Computed values

At the ωB97X-D3(BJ) level, the reactant adduct of the vapor-phase abstraction step Zn(C2H5)2 + CH3 → Zn(CH3CH)(C2H5) + CH4 (doublet state) shows an entropy at 298 K and 1 bar relative to the separated reactants of -127.8 J/(mol K), a Zn-C distance (additional bond between the two reactants) of 2.55 Å, a Zn-C Mayer bond order (additional bond between the two reactants) of 0.25, a total Hirshfeld charge on the first reactant's atoms of -0.07 e and a net spin population on the first reactant's atoms of 0.17.